Simulation summary

* Al2Si4O10(O2) [P-1], at 300 K: r2SCAN+rVV10 intragrain lattice thermal conductivity along a for a grain size of 100 nm 18 W/mK, b-axis κph within one 100 nm crystallite 19 W/mK, phonon thermal conductivity in the c direction inside one 100 nm grain 1.8 W/mK
* CdI2-type vanadium diiodide: r2SCAN+U+rVV10 per-axis rms displacement of V atoms from equilibrium at 0 K 0.048 angstrom, per-axis rms displacement of I atoms from equilibrium at 0 K 0.042 angstrom
* La₃Y₂Ga₃O₁₂ [Ia3̄d]: r2SCAN mean vibrational wavenumber of the La sublattice 136 cm^-1, mean vibrational wavenumber of the Y sublattice 203 cm^-1, mean vibrational wavenumber of the Ga sublattice 244 cm^-1, mean vibrational wavenumber of the O sublattice 408 cm^-1
* YNi₄Si [Cmmm]: r2SCAN Tc assuming an effective Coulomb repulsion μ* of 0.10 0.00 K, Tc assuming an effective Coulomb repulsion μ* of 0.16 0.00 K
* K₃Fe₂Se₄ [Pnma]: r2SCAN+rVV10 per-axis rms displacement of K atoms from equilibrium at 298 K 0.152 angstrom, per-axis rms displacement of Fe atoms from equilibrium at 298 K 0.116 angstrom, per-axis rms displacement of Se atoms from equilibrium at 298 K 0.127 angstrom
* Sn₂Sb₂Se₅ [P3̄m1]: r2SCAN+rVV10 average volume per atom 27.0 Å³ per atom
* Mn₂GeSe₄ [I4̄2m], T = 600 K: r2SCAN+rVV10 median phonon mean free path for heat conduction 21 nm, median group velocity vg of the heat carriers 1.8 km/s, median heat-carrier lifetime 11 ps
* Dy₂OS₂ [P2₁/c], T = 600 K: r2SCAN median phonon mean free path for heat conduction 20 nm, median group velocity vg of the heat carriers 2.3 km/s, median heat-carrier lifetime 7.8 ps
* Ti₆O [P3̄1c]: r2SCAN high-energy cut-off of the phonon spectrum 64 meV
* Ti₃ZnN [Cmcm]: r2SCAN mean vibrational wavenumber of the Ti sublattice 249 cm^-1, mean vibrational wavenumber of the Zn sublattice 167 cm^-1, mean vibrational wavenumber of the N sublattice 531 cm^-1
* La₂YScO₆ [P2₁/c]: r2SCAN per-axis rms displacement of La atoms from equilibrium at 298 K 0.077 angstrom, per-axis rms displacement of Y atoms from equilibrium at 298 K 0.065 angstrom, per-axis rms displacement of Sc atoms from equilibrium at 298 K 0.065 angstrom, per-axis rms displacement of O atoms from equilibrium at 298 K 0.092 angstrom
* BaBOF₃ [P2₁/c], T = 300 K: r2SCAN lattice contribution to the thermal conductivity parallel to a 1.5 W/mK, LTC along the b-axis 1.1 W/mK, lattice thermal conductivity κl in the c direction 3.5 W/mK
* Ba₃CaPdO₆ [R3̄c], conduction electrons: r2SCAN + spin-orbit coupling (remark: The electrons are so heavy that they may hop rather than move in bands, which the calculation assumes) S (900 K, doping 1e+18 cm⁻³) -834 uV/K, S (900 K, doping 1e+19 cm⁻³) -635 uV/K, S (900 K, doping 1e+20 cm⁻³) -437 uV/K, S (900 K, doping 1e+21 cm⁻³) -236 uV/K
* Ruddlesden–Popper Sr₄Ti₃O₁₀: r2SCAN Δa/a0 in percent at a ΔV/V0 of 1% 0.33, percent change in lattice parameter c per 1% change in volume 0.35
* lithium calcium germanate (Li₂CaGeO₄) [I4̄2m], T = 300 K: r2SCAN lattice contribution to the thermal conductivity parallel to a 8.6 W/mK, LTC along the b-axis 8.6 W/mK, lattice thermal conductivity κl in the c direction 5.5 W/mK
* NiMn₄O₈ [C2/m], T = 300 K: r2SCAN+U median phonon mean free path for heat conduction 42 nm, median group velocity vg of the heat carriers 4.1 km/s, median heat-carrier lifetime 10 ps
* Ag₂SnF₆ [P4₂/mnm]: HSE06 ion-clamped dielectric constant 2.29, index of refraction 1.51, birefringence δ 0.019, reflectivity below the band gap 0.042, electronic contribution to the polarizability 10.6 Å³ per formula unit
* trigonal lithium hexafluorozirconate, holes: HSE06 + spin-orbit coupling (remark: The holes are so heavy that they may hop rather than move in bands, which the calculation assumes) largest ratio of power factor to scattering time at room temperature 24 ×10¹⁰ W/(m K² s), largest ratio of power factor to scattering time at 600 K 28 ×10¹⁰ W/(m K² s), largest ratio of power factor to scattering time at 900 K 28 ×10¹⁰ W/(m K² s)
* Zn(N3)2 [P21/c], holes: r2SCAN + spin-orbit coupling S (600 K, doping 1e+18 cm⁻³) 753 uV/K, S (600 K, doping 1e+19 cm⁻³) 554 uV/K, S (600 K, doping 1e+20 cm⁻³) 356 uV/K, S (600 K, doping 1e+21 cm⁻³) 161 uV/K
* MgCdSe₂ [Pc], T = 300 K: r2SCAN+rVV10 median phonon mean free path for heat conduction 41 nm, median group velocity vg of the heat carriers 1.7 km/s, median heat-carrier lifetime 25 ps
* Y₂PdPt₃Al₂ [P3m1]: PBEsol + spin-orbit coupling phonon energy ħω below which 50% of the resistivity ρ(77 K) arises 11 meV
* La2MgFeO6 [C2/m]: r2SCAN+U (remark: without LO-TO splitting) ω_max(Γ) 681 cm^-1
* Bi3AsSe3 [P21/m]: r2SCAN + spin-orbit coupling (remark: The undoped crystal's own electrons and holes change the coefficient by 10 μV/K or more up to 10¹⁹ per cm³ at 300 K, up to 10²⁰ at 600 K and up to 10²⁰ at 900 K, and the second set's often at heavier doping and lower temperature too. Those values, of which some even have their sign reversed, hang on the gap, and on giving electrons and holes the same relaxation time. r2SCAN usually makes a gap too narrow. HSE06 gives these bands a gap of 0.04 eV) S (undoped, 300 K) -10 uV/K, S (undoped, 600 K) -36 uV/K, S (undoped, 900 K) -62 uV/K
* molybdenum diphosphide (MoP₂) [Cmc2₁], conduction electrons: r2SCAN + spin-orbit coupling (remark: The undoped crystal's own electrons and holes change the coefficient by 10 μV/K or more up to 10²¹ per cm³ at 300 K, up to 10²¹ at 600 K and up to 10²¹ at 900 K, and the second set's often at heavier doping and lower temperature too. Those values, of which some even have their sign reversed, hang on the overlap, and on giving electrons and holes the same relaxation time. r2SCAN can close a real gap. HSE06 gives these bands no gap) S (600 K, doping 1e+18 cm⁻³) 0 uV/K, S (600 K, doping 1e+19 cm⁻³) 0 uV/K, S (600 K, doping 1e+20 cm⁻³) 0 uV/K, S (600 K, doping 1e+21 cm⁻³) -6 uV/K